First-principles data

At the LDA level, a neutral Mg-on-Zn antisite defect (Mg_Zn) in ordered Mg₀.₅Zn₀.₅SnO₃ [R3, rhombohedral] (40-atom host supercell, chemical potentials taken from the elemental phases) (remark: doubtful: it includes the strain energy of another functional's geometry) shows a formation energy of -2.69 eV.
At the r2SCAN level, a neutral N vacancy defect (Vac_N) in Ge₃N₄ [I4̄3d, cubic] (supercell of 28 atoms, under nitrogen-rich conditions) (remark: doubtful: it includes the strain energy of another functional's geometry) shows a formation energy of 2.98 eV.
Measurements on Si (Fd-3m) find a vacancy formation energy of 3.6 eV (error 0.2 eV). At the spline MEAM (force field) level, a neutral Si vacancy in Si [Ia-3] (32-atom cell, from the pure elements) shows a formation energy of 2.22 eV.
According to PBEsol, a neutral P-on-Ga antisite defect (P_Ga) in GaP [R3̄m, rhombohedral] (+0.75% biaxial (0001) strain, 28-atom supercell, P-rich conditions) has a formation energy of 1.47 eV.
At the MACE-MPA-0 (machine-learned potential) level, neutral interstitial As (Asᵢ) in ordered GaP₀.₅As₀.₅ [P3m1, trigonal] (36-atom host supercell, chemical potentials taken from the elemental phases) shows a formation energy of 2.58 eV.
According to PBE, a neutral Hf vacancy defect (Vac_Hf) in HfTe₂ [P3̄m1, trigonal] (supercell of 27 atoms, under hafnium-rich conditions) (remark: doubtful: it includes the strain energy of another functional's geometry) has a formation energy of 4.13 eV.
According to LDA, a neutral Rh vacancy in CsCl-type MgRh [Pm-3m] (32-atom cell, Mg-rich) (remark: doubtful: it includes the strain energy of another functional's geometry) has a formation energy of 0.38 eV.
At the PBE level, a neutral N interstitial in Ti2CN [Pmm2] (32-atom cell, from the pure elements) shows a formation energy of -0.18 eV.
At the LDA level, a neutral Li interstitial defect (Liᵢ) in ordered In₀.₅GaAl₀.₅S₃ [R3, rhombohedral] (30-atom host supercell, chemical potentials taken from the elemental phases) shows a formation energy of -1.14 eV.
At the MACE-MPA-0 (machine-learned potential) level, a neutral O interstitial in SrPt2 [Fd-3m] (24-atom cell, Pt-rich) shows a formation energy of -0.84 eV.
According to PBE, a neutral S vacancy in wurtzite ZnS [P63mc] (under -1% of biaxial strain in the (0001) plane, 36-atom cell, Zn-rich) has a formation energy of 1.84 eV.
According to r2SCAN, a neutral S vacancy in defect chalcopyrite CdAl2S4 [I-4] (35-atom cell, from the pure elements) (remark: doubtful: it includes the strain energy of another functional's geometry) has a formation energy of 3.50 eV.
According to PBE, a neutral Te vacancy defect (Vac_Te) (next to 1 Sn and 2 Zr) in a sheet of ZrSnTe₄ (36-atom host supercell, chemical potentials taken from the elemental phases) has a formation energy of 0.37 eV.
According to PBE, a neutral As vacancy defect (Vac_As) in MnP-type CoAs (supercell of 32 atoms, under arsenic-rich conditions) has a formation energy of 1.67 eV.
At the PET-OMat-S (machine-learned potential) level, a neutral Si vacancy defect (Vac_Si) (site 2 of 3) in ordered Zr₀.₂₅Ti₀.₇₅Si [Cmc2₁, orthorhombic] (32-atom host supercell, chemical potentials taken from the elemental phases) shows a formation energy of 2.52 eV.
At the PBE+D3(BJ) level, a neutral H interstitial defect (Hᵢ) in WS₂ [P6₃/mmc, hexagonal] (supercell of 24 atoms, under sulfur-rich conditions) shows a formation energy of 1.67 eV.
According to PBE, a neutral Mo vacancy in MoCrAl [I4mm] (27-atom cell, from the pure elements) (remark: doubtful) has a formation energy of 2.33 eV.
According to LDA, a neutral Te vacancy in ZnTe [Imm2] (under -3% of biaxial strain in the (110) plane, 32-atom cell, Te-rich) (remark: doubtful: it includes the strain energy of another functional's geometry) has a formation energy of 3.18 eV.
At the LDA level, a neutral Be-on-Mg antisite defect (Be_Mg) in MgBe₂As₂ [P3̄m1, trigonal] (45-atom host supercell, chemical potentials taken from the elemental phases) shows a formation energy of 1.92 eV.
According to PET-OMat-S (machine-learned potential), a neutral Zn vacancy defect (Vac_Zn) in ordered Cd₀.₅Zn₀.₅S₀.₅Se₀.₅ [Pmc2₁, orthorhombic] (32-atom host supercell, chemical potentials taken from the elemental phases) has a formation energy of 3.42 eV.
According to PBE, a neutral S-on-W antisite defect (S_W) in a sheet of WSSe (36-atom host supercell, chemical potentials taken from the elemental phases) has a formation energy of 6.08 eV.
According to r2SCAN, a neutral Hf vacancy defect (Vac_Hf) (14-fold site) in Hf₃ZnN [Cmcm, orthorhombic] (30-atom host supercell, chemical potentials taken from the elemental phases) has a formation energy of 3.60 eV.
According to PET-OMat-S (machine-learned potential), a neutral Se vacancy defect (Vac_Se) (site 2 of 2) in ordered PbSe₀.₇₅Te₀.₂₅ [R3̄m, rhombohedral] (32-atom host supercell, chemical potentials taken from the elemental phases) has a formation energy of 2.21 eV.
At the PET-OMat-S (machine-learned potential) level, a neutral Zr vacancy in ZrPtSi2 [Pmc21] (32-atom cell, from the pure elements) (remark: doubtful: it relaxed to a cell whose proportions differ from the given one's by over 8%) shows a formation energy of 2.26 eV.
According to SevenNet-0 (machine-learned potential), a neutral Ga-on-Al antisite (site 1 of 2) in In3GaAl2N6 [P3m1] (36-atom cell, from the pure elements) has a formation energy of 1.60 eV.
According to revPBE+D3(BJ), a neutral Rb vacancy defect (Vac_Rb) in ordered Cs₀.₅Rb₀.₅GaS₂ [C2, monoclinic] (32-atom host supercell, chemical potentials taken from the elemental phases) (remark: doubtful: it includes the strain energy of another functional's geometry) has a formation energy of 4.02 eV.
At the PET-MAD-S 1.6 (machine-learned potential) level, a neutral Au-on-Cu antisite defect (Au_Cu) in CuAuSn [I4/mmm, tetragonal] (30-atom host supercell, chemical potentials taken from the elemental phases) shows a formation energy of 0.15 eV.
At the PET-MAD-S 1.6 (machine-learned potential) level, a neutral B interstitial defect (Bᵢ) in rock-salt ZrN [Fm3̄m, cubic] (supercell of 32 atoms, under zirconium-rich conditions) shows a formation energy of 3.49 eV.
At the r2SCAN+rVV10 level, a neutral Ge-on-Sb antisite defect (Ge_Sb) (site 1 of 2) in GeSb₂S₄ [R3m, rhombohedral] (28-atom host supercell, chemical potentials taken from the elemental phases) shows a formation energy of -0.06 eV.
At the PBEsol level, a neutral N vacancy defect (Vac_N) (site 2 of 3) in ZrTi₅N₆ [P3̄m1, trigonal] (48-atom host supercell, chemical potentials taken from the elemental phases) shows a formation energy of 2.92 eV.
At the PET-OMAD-S (machine-learned potential) level, a neutral W vacancy defect (Vac_W) (site 2 of 2) in NbW₂MoS₈ [Pmm2, orthorhombic] (24-atom host supercell, chemical potentials taken from the elemental phases) (remark: doubtful: it includes the strain energy of another functional's geometry) shows a formation energy of 6.41 eV.
At the r2SCAN level, a neutral Se vacancy defect (Vac_Se) (site 2 of 3) in Cd₅ZnSe₃Te₃ [Cm, monoclinic] (36-atom host supercell, chemical potentials taken from the elemental phases) shows a formation energy of 2.94 eV.